DFT results

[WC] Ga4Al8P11Se in Cm: theoretical largest energy gap near the Fermi level = 1.270 eV, theoretical E_gap (HOMO-LUMO) = 0.000 eV
[DFT (r2SCAN)] GaCoMn2 in F-43m, As atom occupying a Ga lattice site, 1 in 8: density of states within about 0.4 eV of the Fermi energy = 0.335 states/eV per atom, spin polarisation of the electronic states near the Fermi level = 22.23 %, M_tot per cell = 66 μB, highest spin moment of any atom = 3.734 μB